When the gas-phase reaction e + CoHCl2 → CoHCl⁺ + Cl + 2e with rearrangement of the fragment ion is calculated with CCSD(T)//ωB97X-D3(BJ) (remark: not checked against measurements; spin-contaminated), the Eth (thermochemical, 0 K) is 11.51 eV. We ran B2GP-PLYP-D3(BJ)//ωB97X-D3(BJ) on the gas-phase ion-pair formation e⁻ + AsH2(OiPr) → AsH(OiPr)⁺ + H⁻ + e⁻ (remark: not checked against measurements) and found that its Eth (thermochemical, 0 K) is 9.95 eV. We ran CCSD(T)//ωB97X-D3(BJ) on the electron-induced heterolytic dissociation FeF(CO) → FeF⁻ + CO⁺ in the gas phase (remark: not checked against measurements) and found that its Eth (thermochemical, 0 K) is 13.78 eV. When the gas-phase ion-pair formation e⁻ + Zr(OMe)4(NH3) → Zr(OMe)4⁻ + NH3⁺ + e⁻ is calculated with r²SCAN-D4//ωB97X-D3(BJ) (remark: not checked against measurements), the Eth (thermochemical, 0 K) is 10.82 eV. We ran ωB97M-V//ωB97X-D3(BJ) on the gas-phase dissociative electron attachment e⁻ + WOF4(OMe2) → WF4(OMe2) + O⁻ (remark: not checked against measurements) and found that its Eth (thermochemical, 0 K) is 5.71 eV. We ran r²SCAN-D4//ωB97X-D3(BJ) on dissociative electron attachment to gas-phase CHI3 yielding I⁻ and CHI2 (remark: not checked against measurements) and found that its Eth (thermochemical, 0 K) is -1.31 eV. We ran B2GP-PLYP-D3(BJ)//ωB97X-D3(BJ) on the gas-phase dissociative ionization e⁻ + Ru(EtCp)Me(CO)2 → Ru(EtCp)Me(CO)⁺ + CO + 2 e⁻ (remark: not checked against measurements) and found that its Eth (thermochemical, 0 K) is 9.43 eV. When the gas-phase DI channel e⁻ + BHI → 2e⁻ + BI⁺ + H is calculated with r²SCAN-D4//ωB97X-D3(BJ) (remark: not checked against measurements), the Eth (thermochemical, 0 K) is 12.09 eV. When the gas-phase ion-pair formation e⁻ + RuO2H → Ru(O)H⁺ + O⁻ + e⁻ is calculated with r²SCAN-D4//ωB97X-D3(BJ) (remark: not checked against measurements; a ground state's spin is unsure), the Eth (thermochemical, 0 K) is 13.17 eV. We ran CCSD(T)//ωB97X-D3(BJ) on the gas-phase dissociative electron attachment e⁻ + SiH2(SH) → SiH2 + SH⁻ (remark: not checked against measurements) and found that its Eth (thermochemical, 0 K) is 0.55 eV. When dissociative electron attachment to gas-phase SnH3Br yielding Br⁻ and SnH3 is calculated with CCSD(T)//ωB97X-D3(BJ) (remark: not checked against measurements), the Eth (thermochemical, 0 K) is 0.12 eV. When dissociative electron capture by gaseous RhFCl to give RhCl⁻ and atomic fluorine is calculated with r²SCAN-D4//ωB97X-D3(BJ) (remark: not checked against measurements), the Eth (thermochemical, 0 K) is 2.58 eV. When the gas-phase dissociative ionization e⁻ + Rh(MeCp)(C4H6) → Rh(MeCp)⁺ + 1,3-C4H6 + 2 e⁻ (ligand: butadiene) is calculated with r²SCAN-D4//ωB97X-D3(BJ) (remark: not checked against measurements), the Eth (thermochemical, 0 K) is 9.76 eV. We ran r²SCAN-D4//ωB97X-D3(BJ) on the gas-phase ion-pair formation e⁻ + BMe(OH)2 → B(OH)2⁺ + CH3⁻ + e⁻ (remark: not checked against measurements) and found that its Eth (thermochemical, 0 K) is 11.19 eV. When electron ionization of gaseous SiF(NH2)2 with neutral loss of SiF(NH2) to leave NH2⁺ and 2 free electrons is calculated with PBE0-D3(BJ)//ωB97X-D3(BJ) (remark: not checked against measurements), the Eth (thermochemical, 0 K) is 13.67 eV. We ran ωB97M-V//ωB97X-D3(BJ) on the gas-phase ion-pair formation e⁻ + HfCpH3 → HfH3⁺ + Cp⁻ + e⁻ (remark: not checked against measurements) and found that its Eth (thermochemical, 0 K) is 10.52 eV. When the gas-phase dissociative ionization e⁻ + WOBr3 → WOBr2⁺ + Br + 2 e⁻ is calculated with r²SCAN-D4//ωB97X-D3(BJ) (remark: not checked against measurements), the Eth (thermochemical, 0 K) is 11.67 eV. When the gas-phase ion-pair formation e⁻ + AlMe2(OPh) → AlMe2⁺ + OPh⁻ + e⁻ is calculated with r²SCAN-D4//ωB97X-D3(BJ) (remark: not checked against measurements), the Eth (thermochemical, 0 K) is 8.23 eV. We ran ωB97M-V//ωB97X-D3(BJ) on the NbFCl + F⁺ + 2e⁻ channel in the electron ionization of gas-phase NbF2Cl (remark: not checked against measurements) and found that its Eth (thermochemical, 0 K) is 23.35 eV. We ran B2GP-PLYP-D3(BJ)//ωB97X-D3(BJ) on the gas-phase dissociative electron attachment e⁻ + TiMeF → TiF + CH3⁻ (remark: not checked against measurements) and found that its Eth (thermochemical, 0 K) is 2.76 eV. When the gas-phase dissociative electron attachment e⁻ + MoEtCl4 → MoEtCl3⁻ + Cl is calculated with B2GP-PLYP-D3(BJ)//ωB97X-D3(BJ) (remark: not checked against measurements), the Eth (thermochemical, 0 K) is 0.08 eV. We ran r²SCAN-D4//ωB97X-D3(BJ) on the gas-phase ion-pair formation e⁻ + ZnCl2(NHMe2) → ZnCl(NHMe2)⁺ + Cl⁻ + e⁻ (remark: not checked against measurements) and found that its Eth (thermochemical, 0 K) is 6.99 eV. When the gas-phase DEA pathway of Ni(CO)3(PH3) with Ni(CO)2(PH3)⁻ as the ionic fragment and CO as the neutral fragment is calculated with B2GP-PLYP-D3(BJ)//ωB97X-D3(BJ) (remark: not checked against measurements; the double hybrid and the other functionals disagree; spin-contaminated), the Eth (thermochemical, 0 K) is 1.41 eV. We ran r²SCAN-D4//ωB97X-D3(BJ) on the gas-phase dissociative electron attachment e⁻ + GeCpMe3 → GeCpMe2⁻ (rearranged) + CH3 (remark: not checked against measurements) and found that its Eth (thermochemical, 0 K) is 1.43 eV.